Compound	Symmetry	Theory	L* (CIELAB colour)	CIE a*	CIE b*	Chroma C*
Sc4Ni2PdCu	R-3m	r2SCAN meta-GGA	69	-1	7	7